{"compound": "K₂Au(IO₃)₅", "space_group": "Cmc2₁, no. 36", "method": "DFT (r2SCAN)", "volume [Å³/atom]": 17}